Calculated properties

Calculations on SnGeSb4Te8 (space group C2/m) with HSE06@PBE (remark: doubtful: the step to a band edge, which was taken from another method's bands, may not hold here) yield a calculated E$_{g}$ of 0.3 eV.
With r²SCAN, we obtain for GaAl3PAs3 (space group Cm) a calculated E$_{g}$ of 1.8 eV.
With PBEsol0, we obtain for ScAlN2 (space group P-4m2) a calculated E$_{g}$ of 4.0 eV.
With HSE, we obtain for Ge$_{3}$Si$_{2}$Sn(100) (space group No. 119) (4.0 Å film, hydrogen-capped) a calculated E$_{g}$ of 2.2 eV.
Calculations on LiCuS (space group P42/mmc) with HSE yield a calculated E$_{g}$ of 1.8 eV. Measurements on LiCuS (phase not stated) find an optical gap of 2.5 eV (forbidden direct transition assumed, sputtered film, optical transmission and reflection).
With GGA-PBE, we obtain for the (11-20) surface of CsNaCl2 (space group R-3m) (6.7 Å film) a calculated E$_{g}$ of 4.0 eV.
Calculations on the (010) surface of HfSnO4 (space group P21/m) (5.2 Å film) with PBE0@PBE yield a calculated E$_{g}$ of 3.9 eV.
With r²SCAN, we obtain for AgW$_{2}$ (space group No. 164) a calculated E$_{g}$ of 0.0 eV.
With rev-vdW-DF2, we obtain for Mo$_{4}$Ta (space group No. 87) a calculated E$_{g}$ of 0.0 eV.
With r2SCAN+D3(BJ), we obtain for a freestanding sheet of PtSSe$_{5}$Sn$_{2}$ (space group No. 8) (1 layer) a calculated E$_{g}$ of 1.8 eV.
With PBE0@PBE, we obtain for HgInGaSe4 (space group C2) a calculated E$_{g}$ of 2.3 eV.
Calculations on ordered CsI$_{0.25}$Br$_{0.75}$ (space group No. 229) with AM05 yield a calculated E$_{g}$ of 4.3 eV.
Calculations on a sheet of WMoO4 (space group Cm) (1 layer) with PBE+D3(BJ) yield a calculated E$_{g}$ of 1.2 eV.
With GGA-PBE, we obtain for CuNaSe (space group No. 129) (remark: doubtful: the gap is so narrow that the bands may be crossed or inverted) a calculated E$_{g}$ of 0.1 eV.
Calculations on AgCl$_{2}$Li(11$\bar{2}$0) (space group No. 160) (4.0 Å film) with LDA yield a calculated E$_{g}$ of 3.3 eV.
With HSE06@PBE, we obtain for a (110) film of PbSe (about 9 Å thick, with Sn for the outermost Pb) a calculated E$_{g}$ of 1.3 eV.